Simulation summary

r2SCAN predicts that defect chalcopyrite ZnGa2S4 (I-4) has a calculated smallest valence-to-conduction band gap at the same k-point of 2.941 eV.